DFT results

We ran DFT (r2SCAN) on Ti3Sb2(PO4)6 (space group R3) and found that its effective electron mass in the c direction is 41 mₑ.
We ran DFT (r2SCAN) on Ba2TaN3 (space group Cmcm) and found that its effective electron mass in the a direction is 0.55 mₑ, its effective electron mass in the c direction is 0.70 mₑ and its electron effective mass along b is 0.88 mₑ.
We ran r2SCAN+rVV10 on C13H18O3 (space group P2_1) and found that its electron effective mass along b is 5.4 mₑ, its effective electron mass in the a direction is 8.6 mₑ and its electron effective mass perpendicular to the ab plane is 41 mₑ.
We ran DFT (r2SCAN) on CBBF (CsBe2(BO3)F2) (space group R32) and found that its electron eff. mass (ab plane) is 0.55 mₑ and its effective electron mass in the c direction is 0.47 mₑ.
We ran DFT (r2SCAN) on K2MgO2 (space group Ibam) and found that its effective electron mass in the c direction is 0.38 mₑ, its effective electron mass in the a direction is 0.41 mₑ and its electron effective mass along b is 0.46 mₑ.
When potassium hexafluorostannate (K2SnF6) (space group P-3m1) is calculated with DFT (r2SCAN), the electron eff. mass (ab plane) is 0.69 mₑ and the effective electron mass in the c direction is 0.77 mₑ.
When BaAuScSe3 (space group Cmcm) is calculated with r2SCAN+rVV10, the effective electron mass in the a direction is 0.47 mₑ, the effective electron mass in the c direction is 2.6 mₑ and the electron effective mass along b is 2.9 mₑ.
We ran DFT (r2SCAN) on zirconium phosphate sulfate (Zr2(PO4)2(SO4)) (space group Pc) and found that its electron m* at 16° relative to the a–b plane normal is 8.9 mₑ, its effective mass of electrons at an angle of 16° to the crystallographic a axis is 13 mₑ and its electron effective mass along b is 20 mₑ.
We ran r2SCAN+U+rVV10 on MgMn2I6 (space group C2/m) and found that its electron effective mass along b is 0.50 mₑ and its electron m* at 4° relative to the a–b plane normal is 48 mₑ.
We ran r2SCAN+rVV10 on GaHTe (space group Cm) and found that its electron effective mass along b is 0.26 mₑ, its effective electron mass in the a direction is 0.32 mₑ and its electron effective mass perpendicular to the ab plane is 4.9 mₑ.
We ran DFT (r2SCAN) on Li2PbNpS4 (space group P2/m) and found that its electron effective mass along b is 3.2 mₑ.
We ran r2SCAN+U on HgMnF6 (space group R-3) and found that its electron eff. mass (ab plane) is 2.4 mₑ and its effective electron mass in the c direction is 1.5 mₑ.
When Cs3MoS3 (space group C2/m) is calculated with r2SCAN+rVV10, the effective mass of electrons at an angle of 4° to the crystallographic c axis is 2.0 mₑ, the electron effective mass along b is 2.2 mₑ and the me* (4° from a*) is 3.4 mₑ.
We ran DFT (r2SCAN) on Pd3Se2S (space group P4_2/mbc) and found that its electron eff. mass (ab plane) is 0.32 mₑ and its effective electron mass in the c direction is 0.31 mₑ.
We ran r2SCAN+rVV10 on BaAg2GeSe2S2 (space group C2) and found that its electron effective mass along b is 0.31 mₑ, its electron m* at 12° relative to the a–b plane normal is 0.38 mₑ and its effective mass of electrons at an angle of 12° to the crystallographic a axis is 0.41 mₑ.
We ran r2SCAN+rVV10 on RbCaAs (space group P4/nmm) and found that its electron eff. mass (ab plane) is 0.24 mₑ and its effective electron mass in the c direction is 0.34 mₑ.